Simulation summary

crystal	case	theory	remark	result
inward diffusion of N at the ferromagnetic Co(0001) surface	2.1 N atoms/nm², from its most stable site up to 2.15 Å deep to that 2.15 to 4.3 Å deep	r2SCAN+rVV10 + harmonic transition-state theory on rescaled rev-vdW-DF2 geometries and vibrations	-	common logarithm of the first-order rate constant (s⁻¹) at 200 °C -4.2; common logarithm of the first-order rate constant (s⁻¹) at 300 °C -1.2; common logarithm of the first-order rate constant (s⁻¹) at 400 °C 0.9
Y2Si2O7 (amorphous)	reaction Si-O + H2O → Si-OH + H-O of one molecule with one Si-O bond, at one 1.66 Å bond picked as typical, with the attacked Si bonded to 4 O, and the leaving O to 1 Si and 2 Y at angles of 99° and 126° to the bond	transition-state theory on r2SCAN+rVV10	not checked against measurements; a learned potential made the glass; other bonds change too; may be several orders of magnitude too high; the search is unsure in glasses with a metal; includes the molecule's move from another atom, where it may react more easily; rough, as the saddle's unstable mode wasn't resolved; a higher saddle may lie on the way; no tunnelling or back reaction	log10 of the rate constant in s⁻¹ from the pre-reaction complex at 25 °C 1.6
penetration of atomic fluorine into the silicon-terminated (111) surface of CoSi2	the most weakly bound atom of an adsorbed layer of 4.0 F atoms/nm² (2 per cell), with the others left on the surface, from its most stable site up to 2.58 Å deep to that 2.58 to 5.16 Å deep	r2SCAN+rVV10 + harmonic transition-state theory on rescaled rev-vdW-DF2 geometries and vibrations	not checked against measurements; the thin clean slab is slightly more stable with its upper planes slid; metastable, as a structure with a displaced host atom lies lower; a whole plane shifted sideways, so it may depend on the slab's size; a lower minimum on the outer side makes the barrier from there higher; the saddle leads to a state with a displaced host atom	common logarithm of the first-order rate constant (s⁻¹) at 200 °C 5.6; common logarithm of the first-order rate constant (s⁻¹) at 300 °C 6.8; common logarithm of the first-order rate constant (s⁻¹) at 400 °C 7.7
the gas-phase reaction Al(C2H5)2(dmap) → AlH(C2H5)(dmap) + C2H4	dmap: 1-dimethylamino-2-propoxide	transition-state theory on ωB97M-V//PBE0-D3(BJ) with Lindemann falloff	this method missed its lab check on main-group rates	common logarithm of the gas-phase rate coefficient in s⁻¹ at 300 °C, N2 pressure 100 Pa -5.9
Ta2O5 (amorphous)	reaction Ta-O + H2O → Ta-OH + H-O of one molecule with one Ta-O bond, at one 1.81 Å bond picked as typical, with the attacked Ta bonded to 5 O, and the leaving O to 2 Ta at an angle of 141° to the bond	transition-state theory on r2SCAN+rVV10	not checked against measurements; a learned potential made the glass; other bonds change too; the search is unsure in glasses with a metal; includes the molecule's move from another atom, where it may react more easily; the attacked bond doesn't fully break; no tunnelling or back reaction	log10 of the rate constant in s⁻¹ from the pre-reaction complex at 400 °C 4.5; log10 of the rate constant in s⁻¹ from the pre-reaction complex at 900 °C 8.4
diffusion of subsurface H toward the Cu(100) surface	1.7 H atoms/nm², from its most stable site up to 2.15 Å deep to that on the surface, no tunneling	rev-vdW-DF2 + harmonic transition-state theory	-	common logarithm of the first-order rate constant (s⁻¹) at 200 °C 9.4; common logarithm of the first-order rate constant (s⁻¹) at 300 °C 10.1; common logarithm of the first-order rate constant (s⁻¹) at 400 °C 10.5
N diffusion toward the bulk at the Rh(111) surface	the most weakly bound atom of an adsorbed layer of 5.3 N atoms/nm² (3 per cell), with the others left on the surface, from its most stable site up to 2.15 Å deep to that 2.15 to 4.3 Å deep	RPBE + harmonic transition-state theory on rescaled rev-vdW-DF2 geometries and vibrations	not checked against measurements	common logarithm of the first-order rate constant (s⁻¹) at 200 °C -7.1; common logarithm of the first-order rate constant (s⁻¹) at 300 °C -3.6; common logarithm of the first-order rate constant (s⁻¹) at 400 °C -1.1
gas-phase reaction Ti(CH3)2Cp2 → Ti(CH2)Cp2 + CH4	-	transition-state theory on r2SCAN-D4//PBE0-D3(BJ) with Lindemann falloff	the same calculation in ωB97M-V missed its lab check on main-group rates	common logarithm of the gas-phase rate coefficient in s⁻¹ at 300 °C, N2 pressure 100 Pa 1.3
upward diffusion of subsurface boron at the Ni/Si-terminated (111) facet of NiSi	axes b < a < c, 1.3 B atoms/nm², from its most stable site 2.15 to 4.3 Å deep to that up to 2.15 Å deep	r2SCAN+rVV10 + harmonic transition-state theory on rescaled rev-vdW-DF2 geometries and vibrations	not checked against measurements; rough, as the saddle is mainly a motion of other atoms; the saddle leads to a state with a displaced host atom	common logarithm of the first-order rate constant (s⁻¹) at 200 °C 8.4; common logarithm of the first-order rate constant (s⁻¹) at 300 °C 9.2; common logarithm of the first-order rate constant (s⁻¹) at 400 °C 9.8
diffusion of subsurface C toward the Mo(110) surface	1.8 C atoms/nm², from its most stable site 2.15 to 4.3 Å deep to that up to 2.15 Å deep	rev-vdW-DF2 + harmonic transition-state theory	-	common logarithm of the first-order rate constant (s⁻¹) at 200 °C -2.8; common logarithm of the first-order rate constant (s⁻¹) at 300 °C 0.0; common logarithm of the first-order rate constant (s⁻¹) at 400 °C 1.9
SiO2 (amorphous)	reaction Si-O + HF → Si-F + H-O of one molecule with one Si-O bond, at one 1.63 Å bond picked as typical, with the attacked Si bonded to 4 O, and the leaving O to 2 Si at an angle of 126° to the bond	transition-state theory on r2SCAN+rVV10	not checked against measurements; a learned potential made the glass; may be several orders of magnitude too high; the highest of 2 saddles; no tunnelling or back reaction	log10 of the rate constant in s⁻¹ from the pre-reaction complex at 25 °C -11.2; log10(r/s⁻¹) for the per-bond rate r at 25 °C and an equilibrium gas pressure of 1 bar -11.2
P-doped amorphous SiO2 (PSG) with eight Si atoms for every P atom (simulation cell Si32P4O74)	reaction P=O + H2O → P(OH)-OH of one molecule with one P=O bond, at one 1.45 Å bond picked as typical, with the attacked P bonded to O at 1.45, O at 1.57, O at 1.57 and O at 1.58 Å, and the double bond's O to 1 P	transition-state theory on r2SCAN+rVV10	not checked against measurements; the glass is a bond-switching model; may be several orders of magnitude too high; no tunnelling or back reaction	log10 of the rate constant in s⁻¹ from the pre-reaction complex at 25 °C -12.6; log10(r/s⁻¹) for the per-bond rate r at 25 °C and an equilibrium gas pressure of 1 bar -13.2